{"compound": "Al2TlRbCl8", "space_group": "No. 148", "method": "r2SCAN+rVV10", "energy above the convex hull [meV atom⁻¹]": 10, "cohesive energy of the solid [eV per atom]": 3.66, "calculated density [g cm⁻³]": 3.01, "formation energy with SOC [eV per atom]": -1.879}